Simulation summary

- hexagonal Zr$_{4}$SiC$_{3}$ in P6$_{3}$/mmc: r²SCAN ρ$_{ph}$(300 K) along the best-conducting direction (r2SCAN) 28.11 uOhm cm
- tetragonal InPa in P4/mmm: r²SCAN crystallographic density D$_{x}$ 11.54 g/cm³, energy relative to competing phases 85 meV/atom, E$_{coh}$ 4.43 eV per atom, Fermi-level density of states 1.47 per eV per atom